Computed values

When the aqueous cleavage of the In-O bond of In(OH)2(H2O)-OGa(OH)2(H2O) (a cluster model of an oxide of In, Ga, Zn or Sn, such as IGZO or ITO) by HF with H3O⁺ (3 further explicit waters, etchant at 1 mol/L, its parts already together, a path on which the metal first binds the new group) is calculated with ωB97M-V/C-PCM//B3LYP-D4 (remark: this method missed its lab check; includes the metal's uptake of water; the metal may hold too few waters; forms with a further bridge, which can be much lower, were left out), the relative free energy of TS2 at 25 °C (In-O cleavage, separated reactants taken as zero) is -106.5 kJ mol⁻¹.
When the wet-etch step in which aqueous HF2⁻ breaks the Sc-N bond of the ScN cluster model Sc(OH)2(H2O)-NHSc(OH)2(H2O) (3 further explicit waters, etchant at 1 mol/L, a path on which the metal first binds the new group) is calculated with ωB97M-V/SMD//B3LYP-D4 (remark: this method missed its lab check; includes the metal's uptake of water; the metal may hold too few waters; forms with a further bridge, which can be much lower, were left out), the ΔG‡_TS2 vs. infinitely separated reactants, Sc-F formation with Sc-O scission, 25 °C is -81.6 kJ mol⁻¹ and the relative Gibbs energy of TS3 (Sc-N scission and H transfer, 25 °C, separated reactants = 0) is -88.3 kJ mol⁻¹.
We ran ωB97M-V/SMD//B3LYP-D4 on the aqueous cleavage of the Si-O bond of Si(CF3)(OH)2-OSiH3 (a cluster model of a low-k film or a silane's monolayer) by H3PO4 (3 further explicit waters, etchant at 1 mol/L, associative path) (remark: this method missed its lab check; in ωB97M-V/SMD it lies below a neighboring minimum, so is no barrier from that side) and found that its Gibbs free energy change from the isolated reactants to the second transition state (hydrogen transfer) at 25 °C is 37.0 kJ mol⁻¹.
When aqueous HF + H3O⁺ attack breaking the Si-O bond of Si(CH2NH2)(OH)2-OSiH3 (cluster model of a low-k dielectric film or a silane monolayer) (3 further explicit waters, etchant at 1 mol/L, its parts already together, associative path) is calculated with ωB97M-V/C-PCM//B3LYP-D4 (remark: this method missed its lab check; in ωB97M-V/SMD it lies below a neighboring minimum, so is no barrier from that side), the Gibbs free energy change from the isolated reactants to the second transition state (hydrogen transfer) at 25 °C is -46.6 kJ mol⁻¹.
When the wet-etch step in which aqueous HF2⁻ breaks the Si-O bond of the SiGe cluster model Si(GeH3)3-OH (3 further explicit waters, etchant at 1 mol/L, associative path) is calculated with LC-ωPBE-D3(BJ)/SMD//B3LYP-D4 (remark: this method missed its lab check; in ωB97M-V/SMD it lies below a neighboring minimum, so is no barrier from that side), the G_rel of transition state 2 (H transfer and Si–O bond rupture, 25 °C, zero at the isolated reactants) is 40.0 kJ mol⁻¹.
We ran r²SCAN-D4/SMD//B3LYP-D4 on hydrolytic Si–H bond scission in Si(SiH3)F2–H promoted by the acid H3O⁺ in aqueous solution (silicon cluster model) (3 further explicit waters, etchant at 1 mol/L, associative path) (remark: this method missed its lab check; in ωB97M-V/SMD it lies below a neighboring minimum, so is no barrier from that side; probably too high, as the hydronium must stay beside the bond) and found that its Gibbs free energy change from the isolated reactants to the second transition state (hydrogen transfer) at 25 °C is 57.8 kJ mol⁻¹.
When the aqueous cleavage of the Si-O bond of Si(CH3)2-O in the ring Si(CH3)2O(SiH2O)3 (a cluster model of a low-k organosilicate) by acid hydrolysis with H3O⁺ (3 further explicit waters, etchant at 1 mol/L, associative path) is calculated with PBE0-D3(BJ)/SMD//B3LYP-D4 (remark: this method missed its lab check; in ωB97M-V/SMD it lies below a neighboring minimum, so is no barrier from that side; probably too high, as the hydronium must stay beside the bond), the G_rel of transition state 2 (H transfer and Si–O bond rupture, 25 °C, zero at the isolated reactants) is 102.3 kJ mol⁻¹.
We ran ωB97M-V/SMD//B3LYP-D4 on the aqueous Ge–H oxidation reaction between CH3C(O)OOH and the Ge(GeH3)F2-H cluster model of Ge (3 further explicit waters, etchant at 1 mol/L, multistep oxidation) (remark: this method missed its lab check; probably too high, as this functional overestimates saddles with a long O-O bond) and found that its ΔG‡ of TS2 for H transfer with O–H formation, Ge–H cleavage and O–O cleavage at 25 °C, measured from the separated reactants is 126.8 kJ mol⁻¹.
When the aqueous cleavage of the Ti-O bond of TiF3-OSi(OH)3 (a cluster model of a silicate of Ti) by H2O2 (keeping its O-O bond) (3 further explicit waters, etchant at 1 mol/L, a path on which the metal first binds the new group) is calculated with ωB97M-V/SMD//B3LYP-D4 (remark: this method missed its lab check; in ωB97M-V/SMD it lies below a neighboring minimum, so is no barrier from that side; includes the metal's uptake of water; the metal may hold too few waters; forms with a further bridge, which can be much lower, were left out), the Gibbs free energy change from the isolated reactants to the second transition state (hydrogen transfer) at 25 °C is -7.2 kJ mol⁻¹, the Gibbs free energy change at 25 °C from the isolated reactants to the third transition state (transfer of hydrogen) is -14.7 kJ mol⁻¹ and the relative Gibbs energy of TS4 (hydrogen transfer, 25 °C, separated reactants taken as zero) is -18.2 kJ mol⁻¹.
We ran PBE0-D3(BJ)/SMD//B3LYP-D4 on the Zr–N bond-breaking step in wet etching of surface-oxidized zirconium nitride by aqueous HF with H3O⁺ (Zr(OH)3-NHZr(OH)3 cluster) (3 further explicit waters, etchant at 1 mol/L, its parts already together, a path on which the metal first binds the new group) (remark: this method missed its lab check; includes the metal's uptake of water; the metal may hold too few waters; forms with a further bridge, which can be much lower, were left out) and found that its ΔG‡ of TS2 (Zr–N scission with 2 H transfers, 25 °C) measured from the separated reactants is -151.1 kJ mol⁻¹.
When the aqueous cleavage of the Si-Cl bond of Si(SiH3)3-Cl (a cluster model of silicon after a halogen's etch) by F⁻ (3 further explicit waters, etchant at 1 mol/L, associative path) is calculated with PBE0-D3(BJ)/SMD//B3LYP-D4 (remark: this method missed its lab check; no saddle was found, so a constrained structure stands in for it), the relative free energy of TS2 at 25 °C (Si-Cl cleavage, separated reactants taken as zero) is -11.7 kJ mol⁻¹.
We ran ωB97M-V/C-PCM//B3LYP-D4 on the aqueous cleavage of the Ti-O bond of Ti(OSiH3)2(OH)-OSiH3 (a cluster model of a silicate of Ti) by HF with H3O⁺ (3 further explicit waters, etchant at 1 mol/L, its parts already together, a path on which the metal first binds the new group) (remark: this method missed its lab check; in ωB97M-V/SMD it lies below a neighboring minimum, so is no barrier from that side; includes the metal's uptake of water; the metal may hold too few waters; forms with a further bridge, which can be much lower, were left out) and found that its Gibbs free energy change from the isolated reactants to the second transition state (hydrogen transfer) at 25 °C is -29.8 kJ mol⁻¹.